Computed values

- non-crystalline HfO2 with 6.7 surface OH per nm², reaction O-H* + O-HfCl3* → (O)2HfCl2* + HCl (later ligand exchange; following O-H* + HfCl4 → O-HfCl3* + HCl; the grafted Hf is bonded to one O and one OH of the surface), slab model with a 1.19 nm² lateral cell: ωB97M-V//r2SCAN+rVV10 (remark: r2SCAN+rVV10 missed its lab check on barriers; a higher saddle may lie on the way; may be largely strain; one patch of a glass that a learned potential made) ΔE‡ 1.09 eV, Ea,rev (from adsorbed products) 0.29 eV, energetic span of the reaction path, desorption included (largest rise from any state to a later one) 1.19 eV
- wurtzite AlN [P63mc], Zn on Al's site next to a vacancy of Al, charge -1, spin 3/2, about Cs symmetry, nucleus: Al with 4 N at 1.83 to 1.90 Å, 3.86 Å from the atom with the most spin, mean of 2 alike: r2SCAN on HSE06 geometries (remark: the isotropic part lacks core polarization) a_iso(²⁷Al) -7.91 MHz, b(²⁷Al) = (A∥ − A_iso)/2 0.35 MHz
- AlRu [Pm-3m], platinum atoms randomly occupying ruthenium lattice sites, 24% of Ru sites, equivalent to 11.8 per 100 total lattice sites, no thermal vibrations, isotropic average: r2SCAN + Kubo-Greenwood on PBEsol geometries residual electrical resistivity 13.6 micro-ohm cm, ρ_res/c (c = defect concentration) 1.2 μΩ cm per % of sites
- bare GaAs(110) facet, reaction SiH3(NiPr2) → SiH3* + NiPr2* (dissociative adsorption), slab model with a 1.35 nm² lateral cell: transition-state theory on rev-vdW-DF2//r2SCAN+rVV10 (remark: r2SCAN+rVV10 missed its lab check on barriers; a higher saddle may lie on the way) base-10 logarithm of the rate constant (s⁻¹) at 100 °C, with the adsorbed state as the initial state -6.6, base-10 logarithm of the rate constant (s⁻¹) at 200 °C, with the adsorbed state as the initial state -2.5, base-10 logarithm of the rate constant (s⁻¹) at 300 °C, with the adsorbed state as the initial state 0.1, base-10 logarithm of the rate constant (s⁻¹) at 400 °C, with the adsorbed state as the initial state 2.0